Calculated properties

| Formula | Symmetry | Case | Functional | Remark | Result |
|---|---|---|---|---|---|
| TaIr | Pmma | V substituting for Ir (site 2 of 2), 16.7% V | BEEF-vdW | - | density of states within about 0.4 eV of the Fermi energy 0.733 states/eV per atom |
| Ni3Mo | P6_3/mmc, no. 194 | V_Ni⁰ defect, 24-atom simulation cell | DFT (r2SCAN) | - | density of states within about 0.4 eV of the Fermi energy 1.004 states/eV per atom |
| CoMnB2 | Pmc2_1, no. 26 | Cr_Mn defect, doped with 25% chromium | DFT (r2SCAN) | - | density of states within about 0.4 eV of the Fermi energy 0.521 states/eV per atom; electron spin polarization in an energy window around EF -36.39 %; total magnetic moment per cell 9.199 Bohr magnetons; highest spin moment of any atom 2.269 Bohr magnetons |
| Mn3Si | Fm-3m | Lu substituting for Mn (next to 8 Mn), 1 in 24 | DFT (PBEsol) | doubtful | density of states within about 0.4 eV of the Fermi energy 0.943 states/eV per atom; electron spin polarization in an energy window around EF 69.14 %; total magnetic moment per cell 4.238 Bohr magnetons; highest spin moment of any atom 2.416 Bohr magnetons |
| AlV4C2P | P-6m2, no. 187 | Si_C defect, substitution level 1/8 | SCAN+rVV10 | - | density of states within about 0.4 eV of the Fermi energy 0.501 states/eV per atom |
| Sn2Pd3Mg2 | R3m, no. 160 | V_Sn⁰ defect (11-fold site), 28-atom simulation cell | hybrid DFT (HSE06) | - | density of states within about 0.4 eV of the Fermi energy 0.268 states/eV per atom |
| SnInMg14 | P4/mmm, no. 123 | Cd_Mg defect (site 2 of 5), substitution level 1/28 | r2SCAN+SOC | - | density of states within about 0.4 eV of the Fermi energy 0.373 states/eV per atom |
| Al3Pt5 | Pbam, no. 55 | Co_Pt defect (next to 5 Al and 7 Pt), substitution level 1/20 | DFT (r2SCAN) | - | density of states within about 0.4 eV of the Fermi energy 0.281 states/eV per atom |
| IrMnHf2 | Fm-3m, no. 225 | - | DFT (PBEsol) | - | density of states within about 0.4 eV of the Fermi energy 0.368 states/eV per atom |
| Zn3Mg4 | R-3, no. 148 | V_Mg⁰ defect (next to 2 Mg and 6 Zn), 28-atom simulation cell | hybrid DFT (HSE06) | - | density of states within about 0.4 eV of the Fermi energy 0.278 states/eV per atom |
| Ga5Ba6N | R-3c, no. 167 | Cd_Ga defect (4-fold site), substitution level 1/10 | hybrid DFT (HSE06) | doubtful: the average over energy may be far from the value at the Fermi level itself, and can even change the other way | density of states within about 0.4 eV of the Fermi energy 0.408 states/eV per atom |
| SrRu4Sb12 | Im-3 | Bi substituting for Sb, 1 in 24 | DFT (r2SCAN) | - | density of states within about 0.4 eV of the Fermi energy 0.640 states/eV per atom |
| NbAsSe | Immm, no. 71 | - | AM05 | - | density of states within about 0.4 eV of the Fermi energy 0.659 states/eV per atom |
| ReMoW2S8 | Imm2, no. 44 | Mo_i⁰ defect, 24-atom simulation cell | r2SCAN+rVV10 | doubtful: the cells may differ in a second way, such as a distortion that only some of them made, so their differences needn't come from the stated change | density of states within about 0.4 eV of the Fermi energy 0.299 states/eV per atom |
| SnAg2Ba5 | Fmmm, no. 69 | Ag_i⁰ defect, 32-atom simulation cell | DFT (r2SCAN) | - | density of states within about 0.4 eV of the Fermi energy 0.852 states/eV per atom |
| AlCu2Ti | Fm-3m, no. 225 | Pt_Al defect, substitution level 1/8 | DFT (PBEsol) | - | density of states within about 0.4 eV of the Fermi energy 0.407 states/eV per atom |
| ordered MoAs0.5P0.5 | P-6m2, no. 187 | Mn_Mo defect, substitution level 1/18 | r2SCAN+rVV10 | - | density of states within about 0.4 eV of the Fermi energy 0.426 states/eV per atom; electron spin polarization in an energy window around EF -6.51 %; total magnetic moment per cell 2.839 Bohr magnetons; highest spin moment of any atom 3.221 Bohr magnetons |
| Pd3RuSc4 | P4/mmm, no. 123 | Fe_Ru defect, substitution level 1/4 | DFT (PBEsol) | - | density of states within about 0.4 eV of the Fermi energy 0.561 states/eV per atom |
| InHf4Te8 | R-3m, no. 166 | - | r2SCAN+rVV10 | - | density of states within about 0.4 eV of the Fermi energy 0.329 states/eV per atom |
| Ag2BaGe2 | I4/mmm, no. 139 | Ga_Ge defect, doped with 25% gallium | HSEsol | - | density of states within about 0.4 eV of the Fermi energy 0.305 states/eV per atom |
| Al4Ga4Mg5 | P-1, no. 2 | V_Ga⁰ defect, 26-atom simulation cell | HSEsol | - | density of states within about 0.4 eV of the Fermi energy 0.351 states/eV per atom |
| Sn5Ge2Si5 | Pm, no. 6 | Al_Si defect (site 4 of 5), doped with 20% aluminum | optPBE-vdW | - | density of states within about 0.4 eV of the Fermi energy 0.180 states/eV per atom |
| In2Mg5Sr | Immm, no. 71 | In_Mg⁰ defect (9-fold site), 24-atom simulation cell | r2SCAN+D3(BJ) | - | density of states within about 0.4 eV of the Fermi energy 0.340 states/eV per atom |
| GaZr3O | Cmcm, no. 63 | V_O⁰ defect, 30-atom simulation cell | DFT (r2SCAN) | - | density of states within about 0.4 eV of the Fermi energy 0.607 states/eV per atom |